Simulation summary

Ge$_{2}$H$_{8}$N$_{2}$ (P2$_{1}$/c, No. 14); MS-PBEl (remark: doubtful); hole effective mass m$_{h}$* harmonically averaged over directions 3.162 m_e
Hf$_{3}$PbO (Cmcm, No. 63); SevenNet-0 (machine-learned potential) (remark: without LO-TO splitting); highest optical phonon frequency at Γ 410 cm^-1
CoNi$_{4}$Al$_{5}$ (P3m1, No. 156), biaxial ε$_{∥}$ = -2.4%, (0001) plane; DFT (PBEsol); magnetization M 0.12 Bohr magnetons per atom
V2CoNiSi2 (P-4m2); AM05; near-Fermi-level density of states (DOS, window half-width ≈ 0.2 eV) 1.073 states/eV per atom; highest spin magnetic moment among all atomic sites 0.003 Bohr magnetons
CaRhN (P4$_{2}$/mmc, No. 131); SevenNet-l3i5 (machine-learned potential); volume per atom 16.1 Å³/atom
MgTi2Pt4Zn (R-3m); DFT (PBEsol); volume per atom 15.1 Å³/atom
strontium indate (R$\bar{3}$m, No. 166), cell parameters taken from SrBi$_{2}$O$_{4}$; r2SCAN+D3(BJ) (remark: doubtful: a control may not isolate what it is meant to, or may not be quite as described); single-crystal elastic constant C44 30.32 GPa
Pb3STeSe (#12), (100)-plane biaxial strain: +1.2%; r2SCAN+rVV10 (remark: doubtful); hole effective mass m$_{h}$* harmonically averaged over directions 0.140 m_e
Co$_{5}$Pt$_{4}$Ni (Pmmm, No. 47); r2SCAN+rVV10; volume per atom 12.7 Å³/atom
TeSO4 (C2/c), at 8 GPa; HSE06+D3 (remark: doubtful); electron effective mass 1.01 m_e
Ti$_{2}$Cu$_{3}$ (P4/nmm, No. 129), under +2.25% shear between [100] and [001]; SOGGA; near-Fermi-level density of states (DOS, window half-width ≈ 0.2 eV) 0.485 states/eV per atom; spin polarization P close to the Fermi level -5.52 %; highest spin magnetic moment among all atomic sites 0.242 Bohr magnetons
MoCo$_{3}$Si$_{4}$ (R3, No. 146), biaxial ε$_{∥}$ = -3%, (10$\bar{1}$0) plane; DFT (r2SCAN); calculated bandgap 0.00 eV